First-principles data

bilayer of GaSe-type GaInSe2 (Se-In-Ga-Se from the bottom) on SnSe2 in AbC BaaB stacking, stacking order: bottom → top, anions: uppercase, in-plane lattices: strained to match | r2SCAN+rVV10 (remark: not checked against measurements) | energy relative to AbC AccA stacking 8.64 meV per unit cell | van der Waals gap (distance between facing atomic planes) 3.194 Å | electrostatic potential jump from the vacuum below to the vacuum above 286.5 mV | wavenumber of the rigid-layer shear mode 12.5 cm-1 | interlayer breathing mode frequency in the rigid-layer approximation 24.1 cm-1 | net electron gain of the top layer from the bottom layer -0.29 ×10¹² cm⁻²
bilayer of GaSe-type GaInS2 (S-In-Ga-S from the bottom) on SnSe2 in AbC BaaB stacking, stacking order: bottom → top, anions: uppercase, in-plane lattices: strained to match | r2SCAN+rVV10 (remark: not checked against measurements) | energy relative to AbC AccA stacking 5.79 meV per unit cell | van der Waals gap (distance between facing atomic planes) 3.152 Å | electrostatic potential jump from the vacuum below to the vacuum above 309.8 mV | wavenumber of the rigid-layer shear mode 13.5 cm-1 | interlayer breathing mode frequency in the rigid-layer approximation 26.0 cm-1 | net electron gain of the top layer from the bottom layer 0.82 ×10¹² cm⁻²
a bilayer of GaSe-type Ga2SeTe (Se-Ga-Ga-Te from the bottom) on ZrSe2 midway between AbC AccA and AbC BaaB stacking, sites lettered from the bottom, anions in capitals, strained to a common lattice | LDA (remark: not checked against measurements; rough, as the gap is nearly or fully closed) | energy relative to AbC AccA stacking 24.78 meV per unit cell | van der Waals gap (distance between facing atomic planes) 3.093 Å | electrostatic potential jump from the vacuum below to the vacuum above 507.8 mV
a bilayer of GaSe-type Ga2SSe (Se-Ga-Ga-S from the bottom) on HfS2 in AbC CbbC stacking, sites lettered from the bottom, anions in capitals, strained to a common lattice | optB86b-vdW (remark: not checked against measurements; sensitive to the choice of valence shells) | energy relative to AbC AccA stacking 67.09 meV per unit cell | van der Waals gap (distance between facing atomic planes) 3.634 Å
antiparallel bilayer of GaSe-type AlSe on PtSe2 in AbC CbbC stacking, stacking order: bottom → top, anions: uppercase, in-plane lattices: strained to match | HSE06-D3(BJ) on r2SCAN+rVV10 geometries (remark: not checked against measurements; sensitive to the layer spacing, which this method didn't relax) | energy relative to AbC AccA stacking 131.53 meV per unit cell